Calculated properties

Q: What does HSE12 give for a (10-10) surface slab of NiZn3Zr2 (about 9 Å thick (on the ordered crystal's own axes), with Ag for the outermost Zn)?
A: The density of states within about 0.2 eV of the Fermi level is 0.421 states/eV per atom, the spin polarisation near the Fermi level is 10.05 % and the largest spin moment on one atom is 0.857 μB.

Q: What does HSEsol give for a Pb substitutional on Pd (PbPd) (site 3 of 3) in HfPd3SeTe7 [P3m1, no. 156] (1 in 9)?
A: The density of states within about 0.4 eV of the Fermi level is 0.297 states/eV per atom.

Task: estimate the PET-OMat-S (machine-learned potential) result for Ru substituting for Ge in GeBi4Te7 [P-3m1] (1 in 4) (remark: doubtful: it includes the strain energy of another functional's geometry).
Answer: substitution energy 1.01 eV

Task: estimate the r2SCAN meta-GGA result for NiPd2Sc4Zn [R-3m, no. 166].
Answer: computed band gap 0.00 eV

Q: What does DFT (PBEsol) give for the (10-10) surface of ZrPd4Al3 [R-3m] (6.3 Å film)?
A: The density of states within about 0.2 eV of the Fermi level is 0.567 states/eV per atom.

Q: What does rVV10 give for Mo3Re2S10 [Cm, no. 8]?
A: The volume is 18.4 Å³ per atom.

Q: What does r2SCAN meta-GGA give for LuCo3B2 [P6/mmm]?
A: The density of states within about 0.4 eV of the Fermi level is 0.562 states/eV per atom.

Q: What does HSE12s give for the (010) BeS2Zn surface [Pmn2_1, no. 31] (7.2 Å film)?
A: The electron affinity is 2.55 eV.